Calculated properties

Formula & Case & Functional & Remark & Minimum Hf–O bond length [Å] & Largest bond length d(Hf–O) [Å] \\
\hline
amorphous HfO2 with 6.7 OH per nm² & surface Hf atom (bonded to 5 O; 3.1 Å below the adsorbate-free surface's top heavy atom) beside reacted SiH2 (turned into H3OSi (with OH from the slab, on O)), coverage 0.84 per nm² & r2SCAN+rVV10 & one small patch, and a learned potential made the glass; other products may be lower & 2.04 & 2.12 \\